Calculated properties

1. hexagonal ordered TiIrSi0.5Ge0.5 [P-6m2, no. 187]: N12-SX average DOS within approximately ±0.4 eV of the Fermi level 0.484 states/eV per atom
2. TaTiSi2 [Pmc21], 2 + 2 superlattice: r2SCAN mass per unit volume 7.930 g cm⁻³, mean nearest-neighbour distance 2.481 Å, a-axis lattice constant 3.701 Å, unit-cell edge length b 4.990 Å, c lattice constant 6.462 Å, average distance d_avg from Ti to the 7 nearest atoms 2.623 Å
3. orthorhombic Zr4RhAg [Cmmm, no. 65]: WC computed Eg 0.00 eV
4. monoclinic SnPtSSe3 [Cm, no. 8]: r2SCAN+D3(BJ) CBM effective mass 0.46 m_0
5. orthorhombic Y2NiRh [Pmmn, no. 59], 2 + 2 superlattice: HSE06 computed Eg 0.00 eV
6. tetragonal HgGeSb2 [I-42d, no. 122]: OFR2 average DOS within approximately ±0.4 eV of the Fermi level 0.115 states/eV per atom
7. orthorhombic CoNiSi2 [Pmm2, no. 25], 1 + 1 superlattice: HSE06 magnetic moment 0.15 μB per atom
8. monoclinic Pb3SeSI2 [Cm, no. 8], 1 + 1 superlattice: PBEsol formation energy per atom -0.64 eV atom⁻¹
9. hübnerite (manganese tungsten oxide): HSE06 (remark: not the ground state) computed Eg 3.08 eV
10. SrNiCuAu [Pc], 2 + 2 superlattice: r2SCAN formation energy per atom -0.22 eV atom⁻¹
11. tetragonal SrMgCoGa2 [P4/mmm, no. 123]: WC (remark: doubtful: it includes the strain energy of another functional's geometry) formation energy per atom -0.29 eV atom⁻¹
12. hexagonal Nb2SiB [P6_3/mmc, no. 194]: r2SCAN R at 589 nm 48.66 %, refractive index n (λ = 589 nm) 4.088, Im(ñ) at 589 nm 2.442, refractive index n (λ = 193 nm) 1.882, Im(ñ) at 193 nm 2.380
13. trigonal CdZn2BiSb [P3m1, no. 156], 1 + 1 superlattice: HSE06 computed Eg 0.00 eV
14. tetragonal NiIn2 [I4/mcm, no. 140]: SevenNet-0 (machine-learned potential) bulk modulus B0 81 GPa
15. rhombohedral Cu2ScAlO4 [R-3m, no. 166], 1 + 1 superlattice: PBEsol bulk modulus B0 160 GPa
16. VCrPt2 [P4/mmm], 3 + 3 superlattice: PBEsol formation energy per atom -0.35 eV atom⁻¹
17. hexagonal Mo4AlRuN2 [P-6m2, no. 187], 1 + 1 superlattice: PBEsol volume per atom 12.4 Å^3/atom
18. orthorhombic Sr2CaMgPb2 [Pmc2_1, no. 26], 1 + 1 superlattice: r2SCAN average distance d_avg from Mg to the 4 nearest atoms 3.109 Å
19. A15 Mo3Sn [Pm-3n]: PBEsol+SOC computed Eg 0.00 eV
20. tetragonal LaAu2Sn2 [P4/nmm, no. 129]: PBEsol volume per atom 23.9 Å^3/atom
21. tetragonal LiLa2AuO2Te2 [P-4m2, no. 115]: MACE-MPA-0+D3(BJ) (machine-learned potential) formation energy per atom -2.19 eV atom⁻¹
22. PbZnSeTe, sheet, two layers, parallel, Se over Zn: HISS (remark: doubtful) E_vac − E_VBM 6.05 eV
23. monoclinic gallium orthovanadate (GaVO4) [P2/c, no. 13]: PBEsol+DMFT highest long-lived on-site d-electron moment in the paramagnetic (PM) phase 0.000 μB, largest instantaneous d-electron local moment 1.446 μB
24. B2 IrAl [Pm-3m, no. 221]: HSE06 average DOS within approximately ±0.4 eV of the Fermi level 0.191 states/eV per atom
25. monoclinic ordered Hf0.5Zr0.5O2 [Pm, no. 6], 1 + 1 superlattice: PBEsol (remark: doubtful) hole eff. mass (directional harmonic avg.) 3.075 m_0
26. orthorhombic V5Pt [Cmmm, no. 65]: v2-sregTM average DOS within approximately ±0.4 eV of the Fermi level 0.880 states/eV per atom
27. trigonal NaScS2 [P3m1, no. 156]: revM11 onset energy of strong light absorption (abs. coeff. 10/μm) 8.853 eV, R at 589 nm 9.417 %, refractive index n (λ = 589 nm) 1.885, Im(ñ) at 589 nm 0.000, refractive index n (λ = 193 nm) 2.126, Im(ñ) at 193 nm 0.000
28. CoAlGe [P4/nmm]: r2SCAN magnetic moment 0.18 μB per atom
29. AlInSe2 [P4/mmm], 1 + 1 superlattice: HSE06 computed Eg 0.00 eV
30. orthorhombic Ti2AgAu [Pmm2, no. 25], 1 + 1 superlattice: HISS computed Eg 0.00 eV
31. orthorhombic LaPtGe2 [Cmcm, no. 63]: AM05 (remark: doubtful: it includes the strain energy of another functional's geometry) formation energy per atom -0.93 eV atom⁻¹
32. orthorhombic InGa2P2Sb [Imm2, no. 44]: PET-MAD-S 1.6 (machine-learned potential) formation energy per atom -0.33 eV atom⁻¹